Calculated properties

Ta5Ti3C8 (space group #12) by r²SCAN -> unit-cell parameter a 6.245 Å, unit-cell parameter b 12.50 Å, cell length c 5.406 Å
K2H6SnO6 (space group #148) by HSE06 -> unit-cell parameter a 6.746 Å, cell length c 12.24 Å [experiment: a = 6.537 Å (Na2Sn(OH)6 type)]
In2GaAl3As6 (space group #1), Tl incorporated on the Al sublattice (site 2 of 3), 1-in-12 replacement by r²SCAN -> unit-cell parameter a 4.122 Å, unit-cell parameter b 8.251 Å, cell length c 9.239 Å, ⟨d⟩ from the doped site to its 4 NNs 2.667 Å, atomic volume change ΔΩ/Ω0 1.194 %
Y2Cu2Te (space group #187) by r²SCAN -> unit-cell parameter a 4.131 Å, cell length c 7.838 Å
c-TiS2, Ni incorporated on the Ti sublattice, 1-in-16 replacement by PBEsol -> unit-cell parameter a 9.596 Å, ⟨d⟩ from the doped site to its 6 NNs 2.280 Å, atomic volume change ΔΩ/Ω0 -0.671 %
In2S3 (space group #2), Se incorporated on the S sublattice (site 1 of 3), 1-in-18 replacement by PBEsol -> unit-cell parameter a 3.912 Å, unit-cell parameter b 6.405 Å, cell length c 9.533 Å, ⟨d⟩ from the doped site to its 4 NNs 2.699 Å, atomic volume change ΔΩ/Ω0 1.594 %
stannite Cu2CdSiTe4 (space group #121), Cr incorporated on the Cd sublattice, 1-in-4 replacement by r²SCAN -> unit-cell parameter a 6.160 Å, cell length c 11.71 Å, ⟨d⟩ from the doped site to its 4 NNs 2.735 Å, atomic volume change ΔΩ/Ω0 -0.816 %
Rb2KAs (space group P63/mmc) by r²SCAN -> unit-cell parameter a 5.884 Å, cell length c 10.85 Å
Pt2NiAl3 (space group #115), Zn incorporated on the Pt sublattice, 1-in-8 replacement by r²SCAN -> unit-cell parameter a 4.083 Å, cell length c 5.917 Å, ⟨d⟩ from the doped site to its 8 NNs 2.515 Å, atomic volume change ΔΩ/Ω0 -0.161 %
Ti2Se (space group #12) by r²SCAN -> unit-cell parameter a 13.86 Å, unit-cell parameter b 3.449 Å, cell length c 9.117 Å, density 5.326 g cm⁻³, mean NN distance 2.609 Å, cell angle beta (conventional cell) 90.97 degrees
rock-salt CdSe, Te incorporated on the Se sublattice, 1-in-27 replacement by r²SCAN -> unit-cell parameter a 5.702 Å, ⟨d⟩ from the doped site to its 6 NNs 2.949 Å, atomic volume change ΔΩ/Ω0 0.865 %
FePdP (space group P4/nmm), Sb substituting for P, 1 in 8 by PBEsol -> unit-cell parameter a 3.618 Å, cell length c 5.865 Å, ⟨d⟩ from the doped site to its 5 NNs 2.452 Å, atomic volume change ΔΩ/Ω0 3.736 %
WMoS2Te2 (space group #11), P incorporated on the S sublattice (next to 3 W), 1-in-8 replacement by r²SCAN+D3(BJ) -> unit-cell parameter a 6.058 Å, unit-cell parameter b 3.268 Å, cell length c 14.35 Å, ⟨d⟩ from the doped site to its 3 NNs 2.421 Å, atomic volume change ΔΩ/Ω0 0.724 %
CoGaB2O6 (space group #148), Sn incorporated on the Ga sublattice, 1-in-4 replacement by PBEsol (remark: doubtful: the cells may be in different spin or electronic states, so their differences needn't come from the stated change) -> unit-cell parameter a 4.621 Å, cell length c 14.37 Å, atomic volume change ΔΩ/Ω0 8.341 %
CaMg8Y3 (space group #156), La incorporated on the Y sublattice (next to 3 Ca, 12 Mg and 1 Y), 1-in-9 replacement by r²SCAN -> unit-cell parameter a 6.104 Å, cell length c 9.950 Å, ⟨d⟩ from the doped site to its 16 NNs 3.650 Å, atomic volume change ΔΩ/Ω0 0.776 %
Pb8S3Se4Te (space group #123) by r²SCAN -> unit-cell parameter a 4.365 Å, cell length c 24.52 Å
Sc3InAl2N6 (space group Pm), Ca substituting for Sc (site 2 of 3), 1 in 12 by r²SCAN -> unit-cell parameter a 5.365 Å, unit-cell parameter b 3.117 Å, cell length c 7.659 Å, ⟨d⟩ from the doped site to its 6 NNs 2.354 Å, atomic volume change ΔΩ/Ω0 0.965 %
TaRh6Pt5 (space group #65), Au incorporated on the Pt sublattice (site 2 of 3), 1-in-15 replacement by r²SCAN -> unit-cell parameter a 3.892 Å, unit-cell parameter b 11.66 Å, cell length c 7.756 Å, ⟨d⟩ from the doped site to its 12 NNs 2.761 Å, atomic volume change ΔΩ/Ω0 0.349 %
MnRh4CuGa2 (space group #123) by r²SCAN (remark: not the ground state) -> unit-cell parameter a 4.228 Å, cell length c 5.977 Å
CuZn2Al, (100)-oriented film, thickness: approx. 9 Å, indexing: ordered cell by PBEsol -> unit-cell parameter a 4.895 Å, unit-cell parameter b 5.242 Å, mean NN distance 2.592 Å, thickness excluding van der Waals radii 6.709 Å
Y3Pd2Al7 (space group #166), In incorporated on the Pd sublattice, 1-in-8 replacement by r²SCAN -> unit-cell parameter a 5.506 Å, cell length c 26.05 Å, ⟨d⟩ from the doped site to its 6 NNs 2.757 Å, atomic volume change ΔΩ/Ω0 0.968 %
AlBiSe (space group #11) by HSE06+D3 -> unit-cell parameter a 6.349 Å, unit-cell parameter b 3.967 Å, cell length c 7.509 Å, density 5.735 g cm⁻³, mean NN distance 2.536 Å, cell angle beta (conventional cell) 105.4 degrees
HfAu4Hg (space group #12) by PBEsol -> unit-cell parameter a 9.239 Å, unit-cell parameter b 3.689 Å, cell length c 6.823 Å, density 17.69 g cm⁻³, mean NN distance 2.859 Å, cell angle beta (conventional cell) 109.6 degrees
rutile GeO2 (space group P42/mnm), Au substituting for Ge, 1 in 16 by HSE06 -> unit-cell parameter a 4.448 Å, cell length c 2.874 Å, atomic volume change ΔΩ/Ω0 2.184 %